Simulation summary

Formula & System & Method & Remark & Result \\
\hline
beta-trisilicon tetranitride & Fe interstitial, net spin 3 μB at charge -1 and 2 μB at charge -2, in a metastable form at charge -2 & HISS & such values missed their lab check & emission width at 0 K (hole capture at charge -2) 0.52 eV \\
surface reaction HCOOH(ads) + I(ads) → HCOO(ads) + HI(ads) on Cu(111) & - & rev-vdW-DF2 & - & O-H distance in the transition state (breaking bond) 2.55 Å; H-I distance in the transition state (forming bond) 1.65 Å; magnitude of the transition state's imaginary frequency (rigid slab) 28 cm-1; net Bader charge on the adsorbate in the transition state -0.56 e; zero-point correction to the forward barrier -0.13 eV \\